Calculated properties

Formula, System, Method, Remark, Result
hydrogen-terminated germanium (110) with one Ge-H bond per top-layer atom, "etch step (*Ge)(*GeH)2GeH + H2O(g) → (*Ge)(*GeH)GeH(OH) + *GeH2 (H2O breaking the Ge-Ge chain bond), cell area 1.36 nm²", transition-state theory on HSE06-D3(BJ)//r2SCAN+rVV10, r2SCAN+rVV10 missed its lab check on barriers, "log₁₀[r(1 Torr, 25 °C)/s⁻¹] for reaction from the gas phase (r per free site) -27.3; log₁₀[r(1 Torr, 250 °C)/s⁻¹] for reaction from the gas phase (r per free site) -14.5; log₁₀[r(1 Torr, 600 °C)/s⁻¹] for reaction from the gas phase (r per free site) -7.6; log10 of the rate constant in s⁻¹ for passage from the adsorbed state through the TS at 25 °C -20.6"
"stepped (000-1) surface of 4H-SiC (bilayer step height), all other surface sites capped by H", "reaction SiH3CH3(g) → SiH2CH3* + H* (dissociative adsorption) at two neighbouring atoms of a step's edge (bare Si and bare Si), 2.62 nm² supercell", transition-state theory on ωB97M-V//r2SCAN+rVV10, r2SCAN+rVV10 missed its lab check on barriers; a barrierless path may exist; a spin crossing wasn't calculated; a structure isn't fully relaxed; its electronic state is in doubt, log10 of the gas-surface reaction rate in s⁻¹ per free site at a reactant gas pressure of 1 Torr and 1100 °C 3.0; log10 of the gas-surface reaction rate in s⁻¹ per free site at a reactant gas pressure of 1 Torr and 1350 °C 3.0; log10 of the gas-surface reaction rate in s⁻¹ per free site at a reactant gas pressure of 1 Torr and 1600 °C 3.1
α-cristobalite SiO2(101) with 4.9 Si-H per nm², "etch step (*O)3SiH + HCl(g) → (*O)3SiCl + H2(g) (HCl replacing H), 1.63 nm² cell", transition-state theory on RPBE//r2SCAN+rVV10, r2SCAN+rVV10 missed its lab check on barriers, "log₁₀[r(1 Torr, 25 °C)/s⁻¹] for reaction from the gas phase (r per free site) -29.8; log₁₀[r(1 Torr, 250 °C)/s⁻¹] for reaction from the gas phase (r per free site) -15.9; log₁₀[r(1 Torr, 600 °C)/s⁻¹] for reaction from the gas phase (r per free site) -8.3"
Si(100)-(2×1):H with one H on each dimer atom, "etch step (*Si)Si(OH)3 + HF(g) → *SiH + SiF(OH)3(g) (HF breaking the last Si-Si back bond; once the site has reacted with 2 H2O), 1.18 nm² supercell", transition-state theory on ωB97M-V//r2SCAN+rVV10 with a CCSD(T) cluster correction, r2SCAN+rVV10 missed its lab check on barriers, "log10 of the rate of passing over the activation barrier in s⁻¹ per available site, gas reactant at 1 Torr, 25 °C -19.0; log10 of the rate of passing over the activation barrier in s⁻¹ per available site, gas reactant at 1 Torr, 250 °C -9.7; log10 of the rate of passing over the activation barrier in s⁻¹ per available site, gas reactant at 1 Torr, 600 °C -4.6; lg(k/s⁻¹) at 25 °C, reactant already adsorbed -15.0; lg(k/s⁻¹) at 250 °C, reactant already adsorbed -3.2; lg(k/s⁻¹) at 600 °C, reactant already adsorbed 3.2"
adsorbate-free AlAs(110), "reaction SiH4(g) → SiH3* + H* (dissociative adsorption; SiH3 goes to the As atom and H to the Al atom) at two bonded surface atoms (bare Al and bare As), cell area 1.36 nm²", transition-state theory on HSE06-D3(BJ)//r2SCAN+rVV10, r2SCAN+rVV10 missed its lab check on barriers, log10 of the pseudo-first-order rate constant (s⁻¹) for reaction of a free site with the gas at 1 Torr and 400 °C 0.2; log10 of the pseudo-first-order rate constant (s⁻¹) for reaction of a free site with the gas at 1 Torr and 550 °C 0.6; log10 of the pseudo-first-order rate constant (s⁻¹) for reaction of a free site with the gas at 1 Torr and 700 °C 0.9; lg(k/s⁻¹) for passage over the barrier from the adsorbed state at 400 °C 5.8; lg(k/s⁻¹) for passage over the barrier from the adsorbed state at 550 °C 6.8; lg(k/s⁻¹) for passage over the barrier from the adsorbed state at 700 °C 7.5
anatase TiO2(001) hydroxylated to 4.7 terminal OH per nm², "etch step HBr(g) → Br (on 1 Ti) + H (on 1 O) (HBr splitting its H-Br bond, starting over Ti and O), 1.28 nm² supercell", transition-state theory on RPBE//r2SCAN+rVV10, not checked against measurements, "log10 of the rate of passing over the activation barrier in s⁻¹ per available site, gas reactant at 1 Torr, 25 °C -3.6; log10 of the rate of passing over the activation barrier in s⁻¹ per available site, gas reactant at 1 Torr, 250 °C -0.9; log10 of the rate of passing over the activation barrier in s⁻¹ per available site, gas reactant at 1 Torr, 600 °C 0.7"
β-Si3N4(0001) with 6.0 NH2 and 6.0 NH per nm², "reaction N-SiH2(NEt2)* + NH2 → N-SiH(NEt2)* + NH3 (hydrogen abstraction by a radical; following N-H* + SiH2(NEt2)2 → N-SiH2(NEt2)* + HNEt2; the grafted Si is bonded to one NH of the surface), 1.50 nm² cell", transition-state theory on HSE06-D3(BJ)//r2SCAN+rVV10 with a ωB97M-V cluster correction, not checked against measurements, log10 of the pseudo-first-order rate constant (s⁻¹) for reaction of a free site with the gas at 1 Torr and 100 °C 3.6; log10 of the pseudo-first-order rate constant (s⁻¹) for reaction of a free site with the gas at 1 Torr and 200 °C 3.6; log10 of the pseudo-first-order rate constant (s⁻¹) for reaction of a free site with the gas at 1 Torr and 300 °C 3.6; log10 of the pseudo-first-order rate constant (s⁻¹) for reaction of a free site with the gas at 1 Torr and 400 °C 3.6; lg(k/s⁻¹) for passage over the barrier from the adsorbed state at 100 °C 9.7; lg(k/s⁻¹) for passage over the barrier from the adsorbed state at 200 °C 10.1
Si0.5Ge0.5(001) 2×1 surface with spectator H adatoms away from the reaction site, "reaction SiH2Cl2(g) → SiH2Cl* + Cl* (dissociative adsorption) at the two atoms of one dimer (bare Si and bare Si), 2.46 nm² supercell", transition-state theory on RPBE//r2SCAN+rVV10, r2SCAN+rVV10 missed its lab check on barriers; one random arrangement of the alloy, log10 of the gas-surface reaction rate in s⁻¹ per free site at a reactant gas pressure of 1 Torr and 400 °C -1.2; log10 of the gas-surface reaction rate in s⁻¹ per free site at a reactant gas pressure of 1 Torr and 600 °C -0.6; log10 of the gas-surface reaction rate in s⁻¹ per free site at a reactant gas pressure of 1 Torr and 800 °C -0.2; log10 of the gas-surface reaction rate in s⁻¹ per free site at a reactant gas pressure of 1 Torr and 1000 °C 0.2